DFT results

Within B3LYP-D4/C-PCM with no outer waters, [WO(C₆H₄O₂)₂(OH)]- (solvent: water) (distorted octahedral, singlet, ligand bound by 4 phenolic O; ligand, in any protonation state: catecholate) is found to have a shortest bond length from W to the ligand's phenolic O of 1.970 Å, a longest bond length from W to the ligand's phenolic O of 2.103 Å, a W–O distance (terminal oxo) of 1.739 Å and a W–O(hydroxide) bond distance of 1.927 Å.